DFT results

With hybrid DFT (HSE06), we obtain for a Si dangling bond with N_3 back-bonding and an added H, near the Si$_3$N$_4$-on-GaN(1$\bar{1}$00) interface (4.5 Å into the a-Si$_3$N$_4$ from interface 1) (remark: one site in one model; a lower structure may be missing; not checked against measurements) a binding energy (positive if bound) relative to interstitial H 4.6 Å into the amorphous Si3N4 (Fermi level at the VBM of GaN) of -3.03 eV, a binding energy (positive if bound) relative to interstitial H 4.6 Å into the amorphous Si3N4 (Fermi level at mid-gap of GaN) of -1.65 eV and a binding energy (positive if bound) relative to interstitial H 4.6 Å into the amorphous Si3N4 (Fermi level at the CBM of GaN) of 1.56 eV.